First-principles data

| Crystal | Symmetry | System | Functional | Remark | Result |
|---|---|---|---|---|---|
| SrMg2P2O8 | P-3, no. 147 | (10-11) facet, 7.8 Å film | r²SCAN+rVV10 | - | surface energy 0.59 J/m² |
| Ba2GeNAs | P2_1/m, no. 11 | neutral hydrogen interstitial, 40-atom cell, from the pure elements | N12 | doubtful: it includes the strain energy of another functional's geometry | formation energy 0.00 eV |
| Ca4RhAg3 | R-3m, no. 166 | neutral silver-site vacancy (next to 3 Ag, 8 Ca and 3 Rh), 32-atom cell | DFT-HSE06 | - | density of states within about 0.4 eV of the Fermi level 0.404 states/eV per atom |
| HfZrAg | P4/nmm, no. 129 | neutral hafnium-site vacancy, 24-atom cell, from the pure elements | MACE-MPA-0 (machine-learned potential) | doubtful: it relaxed to a cell whose proportions differ from the given one's by over 8% | formation energy 2.51 eV |
| Al2Si2SO5 | Cm, no. 8 | - | DFT-PBEsol | - | shear modulus (Hill average) 76.20 GPa; Young's modulus (Hill average) 192.3 GPa; highest zone-centre vibration of the computed cell 871.3 cm⁻¹; energy of mixing from AlSiO3 and AlSiS3 in the P-31m structure 63.94 meV/atom; Poisson's ratio (Hill average) 0.262; longitudinal speed of sound in a polycrystal 8.688 km/s |
| Ti4C2SbP | P-6m2, no. 187 | (11-20) facet, 7.9 Å film | MVS | - | work function 4.11 eV |
| In2AlN3 | P-3m1, no. 164 | (11-20) facet, 7.9 Å film | DFT (LDA) | doubtful: it includes the strain energy of another functional's geometry | surface energy 1.91 J/m² |
| Ca5Au4In | P4/mmm, no. 123 | (110) facet, 10.1 Å film | DFT-HSE06 | - | theoretical band gap 0.00 eV |